compound  space group  case  method  remark  result
HfO2  Pca21  F on O's site next to Si on Hf's site, charge 0, spin 1/2, on the O site with 3 Hf at a mean 2.10 Å, about C1 symmetry, nucleus: O with 3 Hf at 2.09 to 2.16 Å, 2.51 Å from the atom with the most spin  hybrid DFT (HSE06)  this charge is never the stable one; the electron may be partly the host's own  a_iso(¹⁷O) -36.0 MHz; anisotropic ¹⁷O hyperfine coupling constant b (A∥ = a + 2b) -5.07 MHz; quadrupolar coupling constant χ of oxygen-17 1.53 MHz; η 0.69; Voronoi spin population of the atom 0.046 electrons; PAW-sphere s spin population of the atom 0.004 electrons
monoclinic ZrO2  P21/c  Hf on Zr's site next to Ti on Zr's site, charge -2, spin 1, about C1 symmetry, nucleus: O with 2 Zr at 1.98 to 2.08 Å and 1 Ti at 2.15 Å, 2.15 Å from the atom with the most spin  r2SCAN on HSE06 geometries  in a test radical the isotropic part was over 25% off the all-electron value  a_iso(¹⁷O) 0.55 MHz; anisotropic ¹⁷O hyperfine coupling constant b (A∥ = a + 2b) 0.43 MHz